Computed values

With CCSD(T)//ωB97X-D3(BJ), we obtain for the gas-phase dissociative electron attachment e⁻ + BH(OiPr) → B(OiPr) + H⁻ (remark: not checked against measurements) a thermochemical threshold at 0 K of 1.57 eV.
Calculations on the reaction O-H* + Ru(EtCp)2 → O-Ru(EtCp)* + EtCpH (Ru(EtCp)2 = bis(ethylcyclopentadienyl)ruthenium) at a full inhibitor layer of 1,3-dimethylimidazol-2-ylidene (bound by IMe + H* → C5H9N2*; 0.7 per nm²) on a-SiO<sub>2</sub> (4.1 OH/nm²) (in-plane cell area 1.45 nm², pressure of the gas 10 Pa) with transition-state theory on ωB97M-V//r2SCAN+rVV10 (remark: not checked against measurements; one patch of a glass that a learned potential made; the product can fall back, so it assumes a further step that takes 1 s; the slab has a lower form; with estimated vibrations) yield a log₁₀ of the net reaction rate per surface site (s⁻¹) at 150 °C, side reactions ignored of -21.2, a log₁₀ of the net reaction rate per surface site (s⁻¹) at 250 °C, side reactions ignored of -17.9 and a log₁₀ of the net reaction rate per surface site (s⁻¹) at 350 °C, side reactions ignored of -14.9.
Calculations on Al on Hf's site next to interstitial H in monoclinic HfO2 (space group P21/c) (charge 0, atom: Al with 6 O at 1.87 to 2.18 Å, part of the defect) with r2SCAN yield a ground-state Bader charge of Al of 2.52 e.
Calculations on the C interstitial complexed with Sn on a lattice site in silicon (most stable geometry for each charge state) with DD-r2SCAN yield a minimum eigenvalue of the elastic dipole tensor P(q = -1), electron chemical potential at the VBM (positive for a defect that expands the host) of 1.5 eV, an elastic dipole tensor, middle principal component, q = -1, E<sub>F</sub> at VBM, positive if the defect expands the lattice of 9.6 eV and a largest principal value of the elastic dipole tensor in charge state -1 with the Fermi level at the VBM (positive for lattice expansion) of 22.6 eV.
Calculations on the reaction SiF3I* → SiF3* + I* on Ni/Si-terminated NiSi(111) with optB88-vdW//rev-vdW-DF2 (remark: the same calculation in rev-vdW-DF2 missed its lab check) yield a barrier height from the adsorbed reactant to the transition state of 0.33 eV and a saddle-point energy with respect to the gaseous reactant of -0.14 eV.
Calculations on CHF<sub>2</sub>O → CHF<sub>2</sub> + O (gas phase) (parent molecule: difluoromethoxy radical) with B2GP-PLYP-D3(BJ)//ωB97X-D3(BJ) (remark: not checked against measurements) yield a bond dissociation energy D_0 of 4.11 eV.
Calculations on ZrVP (space group No. 62) (r2SCAN-optimized geometry with lattice parameters b < a < c) with PBEsol + Boltzmann transport with a constant mean free path (remark: the same calculation in r2SCAN missed its lab check; the mean Hall coefficient's sign depends on the scattering that is assumed) yield a normal Hall coefficient at 295 K (low field along a, negative for n-type conduction) of 1.66 ×10⁻¹⁰ m³/C, a normal Hall coefficient at 295 K (low field along b, negative for n-type conduction) of 1.83 ×10⁻¹⁰ m³/C, a 295 K low-field ordinary Hall coefficient (B along c, electrons negative, holes positive) of -4.56 ×10⁻¹⁰ m³/C and an ordinary Hall coefficient R<sub>0</sub> in the weak-field limit at 295 K, averaged over directions (negative for electron-like carriers) of -0.358 ×10⁻¹⁰ m³/C.
With r2SCAN, we obtain for the Al-rich planar antiphase boundary with habit plane (1 1 1) and shift vector 1/2[1 -1 1] in ScAl with the CsCl structure a largest interstitial void radius (void center to nearest nucleus) of 1.99 Å.
Calculations on tetraisopropoxohafnium adsorbed on a full inhibitor layer of (dimethylamino)trimethylsilane (bound by SiMe3(NMe2) → SiC5H14N* + ½ H2; 1.9 per nm²), less one molecule per cell, on bare Ru(0001) (1.57 nm² cell, gas at 10 Pa) with transition-state theory on optB88-vdW//r2SCAN+rVV10 (remark: not checked against measurements; with estimated vibrations) yield a log10(θ) at adsorption-desorption equilibrium for the intact molecule, 250 °C, reactions ignored of 0.0.
Calculations on an ordered monolayer of the thiol C18H38S (R-SH → RS* + ½ H2, R = octadecyl) on clean platinum (111) surface (surface density 4.28 molecules per nm², 2 in each cell) with rev-vdW-DF2 (remark: not checked against measurements) yield a ΔE<sub>rxn</sub> per molecule (vs uncoated surface + gas, negative if favourable) of -3.01 eV, a reaction energy per unit area relative to the uncoated surface and gas-phase molecules (negative = favorable) of -12.9 eV/nm² and a work function of the surface without the monolayer of 5.99 eV.
Calculations on an adlayer of CH on Ni(111) (0.85 nm² cell) with RPBE//rev-vdW-DF2 (remark: not checked against measurements) yield an adlayer formation energy per adsorbate at 1.2/nm², with gaseous CH<sub>4</sub> and H<sub>2</sub> as reference states of 1.43 eV, an adlayer formation energy per adsorbate at 4.7/nm², with gaseous CH<sub>4</sub> and H<sub>2</sub> as reference states of 1.44 eV, an adlayer formation energy per adsorbate at 7.1/nm², with gaseous CH<sub>4</sub> and H<sub>2</sub> as reference states of 1.52 eV, an adlayer formation energy per adsorbate at 9.4/nm², with gaseous CH<sub>4</sub> and H<sub>2</sub> as reference states of 1.60 eV, an adlayer formation energy per adsorbate at 10.6/nm², with gaseous CH<sub>4</sub> and H<sub>2</sub> as reference states of 1.71 eV and an adlayer formation energy per adsorbate at 11.8/nm², with gaseous CH<sub>4</sub> and H<sub>2</sub> as reference states of 1.81 eV.
Calculations on the aqueous cleavage of the Sn-O bond of Sn(OH)3-OZn(OH)(H2O)2 (a cluster model of an oxide of In, Ga, Zn or Sn, such as IGZO or ITO) by HF (3 further explicit waters, etchant at 1 mol/L, a path on which the metal first binds the new group) with PBE0-D3(BJ)/SMD//B3LYP-D4 (remark: this method missed its lab check; includes the metal's uptake of water; the metal may hold too few waters; forms with a further bridge, which can be much lower, were left out) yield a free energy of the product complex with respect to the isolated reactants at 25 °C of -91.6 kJ/mol.
With r2SCAN+rVV10, we obtain for a Si atom (in C4H12NSi; bonded to N and 2 C, and to O of the surface) of the adsorbed product of the step O-H* + SiMe2(NMe2)2 → O-SiMe2(NMe2)* + HNMe2 on hydroxylated alpha-phase Al<sub>2</sub>O<sub>3</sub> (0001) with 15.3 × 10¹⁴ bridging OH groups per cm² (coverage 0.73 × 10¹⁴ cm⁻²) (remark: the product may have lower forms) a d(Si–N) of 1.76 Å, a d(Si–C) of 1.87 Å, an interatomic distance of the Si-O bond (adsorbate to substrate) of 1.64 Å and a height z (z = 0 at the top heavy atom of the adsorbate-free surface) of 1.8 Å.
With ωB97X-D3(BJ), we obtain for the insertion reaction WO<sub>2</sub>Cl<sub>2</sub> + SiCl<sub>2</sub> → WO<sub>2</sub>(SiCl<sub>3</sub>)Cl in the gas phase a tungsten–chlorine distance across the broken bond in the product of 3.70 Å, a Mayer bond order (MBO) of the cleaved W–Cl bond in the product of 0.05, an interatomic distance R(W-Si) of the newly created bond in the product of 2.54 Å, a Mayer bond order (MBO) of the newly formed W–Si bond in the product of 0.86, an interatomic distance R(Si-Cl) of the newly created bond in the product of 2.03 Å and a Mayer bond order (MBO) of the newly formed Si–Cl bond in the product of 1.21.
With r2SCAN, we obtain for the embedded four-layer slab with cubic stacking on (0001) in cadmium sulfide (space group No. 186) (both faces combined, in a supercell with a 54 Å repeat) (remark: not checked against measurements) a calculated narrowing of the energy gap E<sub>g</sub> of 0.054 eV, a VBM shift relative to the perfect crystal of 0.021 eV and a conduction band offset relative to the perfect crystal (positive upward) of -0.033 eV.
With LAK ΔSCF on r2SCAN geometries, we obtain for the nearest metal to an H on metal at an O vacancy holding one H (charge -1; with two electrons trapped on metals) in low-density a-InGaZnO<sub>4</sub> model with ρ = 4.75 g·cm⁻³ (remark: not checked against measurements; a learned potential made the glass; some sites may ionize in a larger cell; most sites are probably less stable than at charge +1) a 1σ scatter in ΔE<sub>B</sub>(Zn 2p) over 4 sites where the atom is Zn of 0.47 eV.